Q: What does DFT-r2SCAN give for an O atom (bonded to 1 In, 1 Ga and 1 Zn at 1.78 to 2.15 Å) in amorphous InGaZnO4 of low density (5.53 g/cm³) (defect-free, quenched sample 4) (remark: such values missed their lab check; a learned potential made the glass)?
A: The C_Q(¹⁷O) is 5.35 MHz and the asymmetry parameter η of the electric field gradient tensor is 0.86.

Q: What does LAK on r2SCAN geometries give for an O atom (bonded to 2 In and 1 Zn; to 3 In and 1 Zn without the defect; 2.78 Å from the defect) at an O vacancy holding one H (charge -1; as H on metal; the missing O was bonded to 3 In and 1 Zn; nearest metals Ga at 1.6 Å, In at 1.7 Å, In at 2.4 Å, Zn at 3.0 Å and In at 3.6 Å) in non-crystalline In–Ga–Zn oxide with [In]:[Ga]:[Zn] = 2:1:1 (remark: such values missed their lab check; a learned potential made the glass; metals trap two of the electrons, and in HSE06 such forms are almost never as stable as charge +1)?
A: The C_Q(¹⁷O) is 4.40 MHz.